{"compound": "Sc3IrRh2Sn3", "space_group": "P-62m, hexagonal", "system": "(10-10) surface, t_film = 12.8 Å", "method": "r²SCAN", "surface energy [J/m2]": 1.46}
{"compound": "Fe2CoNi3", "space_group": "Cmmm, orthorhombic", "system": "(010) surface, t_film = 20.9 Å", "method": "EAM (force field)", "surface energy [J/m2]": 1.78}
{"compound": "ZrCu2Ga", "space_group": "P63/mmc", "system": "(10-10) surface, 7.2 Å film", "method": "PET-OMat-S (machine-learned potential)", "surface energy [J/m2]": 1.84}
{"compound": "BaCaSb", "space_group": "P4/nmm, tetragonal", "system": "(001) surface, t_film = 17.6 Å", "method": "GGA-PBEsol", "surface energy [J/m2]": 0.32}
{"compound": "IrPdSi2", "space_group": "Pmc21, orthorhombic", "system": "(010) surface, t_film = 6.1 Å", "method": "PET-MAD-S 1.6 (machine-learned potential)", "surface energy [J/m2]": 2.11}
{"compound": "TiCoNiCu", "space_group": "P4mm", "system": "(110) surface, 4.2 Å film", "method": "EAM (force field)", "surface energy [J/m2]": 1.66}
{"compound": "CaHSBr", "space_group": "P63mc, hexagonal", "system": "(11-20) surface, t_film = 6.5 Å", "method": "r²SCAN", "surface energy [J/m2]": 0.38}
{"compound": "TaMo3", "space_group": "P4/nmm", "system": "(001) surface, 12.7 Å film", "method": "GGA-PBEsol", "surface energy [J/m2]": 4.08}